[r2SCAN] Li3Ta8Ir8Al3Sn5 (space group Cm, no. 8): ρ_calc = 12.99 g cm⁻³, energy relative to competing phases = 20 meV/atom, cohesive energy per atom = 6.30 eV per atom
[r2SCAN0] Ba7Ca16HgBr48 (space group P3): ρ_calc = 3.60 g cm⁻³, energy relative to competing phases = 29 meV/atom
[r2SCAN] MgWSiN4 (space group I-4, no. 82): ρ_calc = 5.18 g cm⁻³, energy relative to competing phases = 180 meV/atom, cohesive energy per atom = 5.65 eV per atom
[r2SCAN+rVV10] Os4PoTe7 (space group R3, no. 146): ρ_calc = 11.51 g cm⁻³, energy relative to competing phases = 46 meV/atom, cohesive energy per atom = 4.56 eV per atom
[r2SCANh] AgZn7Ta16O48 (space group Cm, no. 8): ρ_calc = 8.46 g cm⁻³, energy relative to competing phases = 31 meV/atom
[r2SCAN] hP16-WB3: ρ_calc = 9.81 g cm⁻³, energy relative to competing phases = 11 meV/atom, cohesive energy per atom = 6.94 eV per atom, DOS at the Fermi level = 0.06 per eV per atom
[r2SCAN] Ga4Ti7O16 (space group R-3m, no. 166): ρ_calc = 4.92 g cm⁻³, energy relative to competing phases = 127 meV/atom, cohesive energy per atom = 6.04 eV per atom, DOS at the Fermi level = 0.13 per eV per atom
[PBEsol] K3Co2TaN4 (space group P-1): ρ_calc = 4.13 g cm⁻³, energy relative to competing phases = 123 meV/atom
[r2SCAN] NaSr5Ir4O18 (space group P1): ρ_calc = 6.23 g cm⁻³, cohesive energy per atom = 4.93 eV per atom
[r2SCAN] BaLaMgRuO6 (space group I-4): ρ_calc = 6.53 g cm⁻³, energy relative to competing phases = 14 meV/atom, cohesive energy per atom = 5.76 eV per atom
[r2SCAN] Mn3CuAl3Si (space group Amm2): ρ_calc = 5.32 g cm⁻³, energy relative to competing phases = 50 meV/atom, cohesive energy per atom = 3.89 eV per atom, DOS at the Fermi level = 0.41 per eV per atom
[PBEsol] 3R-CuAlO2: ρ_calc = 5.13 g cm⁻³; vs observed: density = 5.104 g/cm³ (rhombohedral, X-ray)
[r2SCAN+rVV10] HfMoCo2Si2 (space group Cmc21, no. 36): ρ_calc = 9.73 g cm⁻³, energy relative to competing phases = 89 meV/atom, cohesive energy per atom = 5.94 eV per atom, DOS at the Fermi level = 0.52 per eV per atom
[r2SCAN] TaVMo2B4 (space group Pm, no. 6): ρ_calc = 9.48 g cm⁻³, energy relative to competing phases = 14 meV/atom, cohesive energy per atom = 6.79 eV per atom, DOS at the Fermi level = 0.40 per eV per atom
[r2SCAN] V2O3 (space group P2/c, no. 13): ρ_calc = 4.92 g cm⁻³, energy relative to competing phases = 79 meV/atom, cohesive energy per atom = 6.15 eV per atom; vs observed: V2O3 (R-3c): cohesive energy = 6.21 eV per atom (heats of formation); V2O3 (corundum, R-3c): density = 5.0216 g/cm³ (298 K, X-ray diffraction)
[r2SCAN] YCo2Si3 (space group P-3m1): ρ_calc = 5.59 g cm⁻³, energy relative to competing phases = 95 meV/atom, cohesive energy per atom = 5.18 eV per atom, DOS at the Fermi level = 0.37 per eV per atom